copper [Fm-3m], Mg solute atom at the (100) surface, unreconstructed, with the step along [011], on the vicinal (9 -1 1) surface with terraces 11.4 Å wide, one Mg per 7.6 Å of step, with Mg as an adatom on the terrace by DFT (PBEsol) -> vertical distance above the unrelaxed terrace plane 1.88 Å, minimum Mg-Cu distance 2.60 Å